First-principles data

## Sn [R-3]
MACE-MPA-0 (machine-learned potential) results
remark: doubtful: this method may have relaxed the cell to another structure than the given one
ΔE vs. the cubic diamond phase: 30.02 meV atom⁻¹

## Si [I4/mmm], initial symmetry I4/mmm
MACE-MPA-0 (machine-learned potential) results
ΔE vs. the cubic diamond phase: 464.8 meV atom⁻¹